Simulation summary

Zr2Nb (P-3m1), (10-11) surface / DFT (r2SCAN) / E_vac − EF: 3.6 eV
tetragonal GaHfNbO6 (I-4) / DFT (r2SCAN) / enthalpy of formation: -2.9 eV/atom
orthorhombic Ag4Br (Cmcm), (010) facet / r2SCAN+rVV10 / specific surface energy: 0.1 J/m²
orthorhombic YTh3In2 (Fmm2) / r2SCAN, Reuss's bound at 300 K / BR (300 K, r2SCAN): 59.3 GPa